Computed values

r2SCAN predicts that Ca₂O₂F₂ in C2/m, No. 12 (300 K) has an ω at 50% κph accumulation of 117 cm-1 and an ω at 90% κph accumulation of 253 cm-1.
r²SCAN + SOC gives conduction-band electrons in Sc₄SeS₅ in C2/m, No. 12 (remark: The undoped crystal's own electrons and holes change the coefficient by 10 μV/K or more up to 10¹⁹ per cm³ at 600 K and up to 10¹⁹ at 900 K, and the second set's often at heavier doping and lower temperature too. Those values hang on the gap, and on giving electrons and holes the same relaxation time. r2SCAN usually makes a gap too narrow. HSE06 gives these bands a gap of 0.95 eV) a thermopower at room temperature for a doping level of 1e+18 cm⁻³ of -488 μV K⁻¹, a thermopower at room temperature for a doping level of 1e+19 cm⁻³ of -290 μV K⁻¹, a thermopower at room temperature for a doping level of 1e+20 cm⁻³ of -99 μV K⁻¹ and a thermopower at room temperature for a doping level of 1e+21 cm⁻³ of -12 μV K⁻¹.
r2SCAN predicts that Ag₆BaO₄ in Pnna, No. 52 has an averaged Ag self-IFC of 117 N/m, an averaged Ba self-IFC of 95 N/m and an averaged O self-IFC of 147 N/m.
HSE06 + SOC predicts that hole transport in BeGeAsP in Cc, No. 9 has a maximum PF/τ at room temperature of 9.1 ×10¹⁰ W/(m K² s), a maximum PF/τ at 600 K of 32 ×10¹⁰ W/(m K² s) and a maximum PF/τ at 900 K of 62 ×10¹⁰ W/(m K² s).